Calculated properties

perovskite RbPdF3, u change: 4.0; RPA; RPA nearest-neighbour exchange parameter (J > 0 antiferromagnetic) 41.65 meV